Computed values

Q: What does r2SCAN give for ScPt2In (P4/mmm)?
A: The resistivity times mean free path, ρλ (mean over directions) is 13.13 10⁻¹⁶ Ω m², the resistivity times mean free path, ρλ (in the basal plane) is 9.133 10⁻¹⁶ Ω m², the resistivity times mean free path, ρλ (along c) is 105.8 10⁻¹⁶ Ω m² and the Poisson's ratio (Hill average) is 0.355.

Task: estimate the PBEsol result for ScZn2 (P6/mmm).
Answer: resistivity times mean free path, ρλ (mean over directions) 9.093 10⁻¹⁶ Ω m², resistivity times mean free path, ρλ (in the basal plane) 11.55 10⁻¹⁶ Ω m², resistivity times mean free path, ρλ (along c) 6.378 10⁻¹⁶ Ω m², Poisson's ratio (Hill average) 0.231, longitudinal speed of sound in a polycrystal 5.289 km/s and transverse speed of sound in a polycrystal 3.130 km/s